Calculated properties

Formula & Symmetry & Theory & Result \\
\hline
Cu$_2$Zn(SO$_3$)$_2$·2H$_2$O & P2$_1$/c, monoclinic & r2SCAN & electrons per atom (filled shells, S 3p) 2.0; band centre from the valence band top (filled shells, S 3p) -7.34 eV; electrons per atom (filled shells, O 2p) 4.9; band centre from the valence band top (filled shells, O 2p) -5.08 eV \\
La2Au4GaSi3 & P-4m2 & r2SCAN & reflectance (450 nm) 51 %; reflectance (550 nm) 50 %; reflectance (633 nm) 49 %; reflectance (650 nm) 49 % \\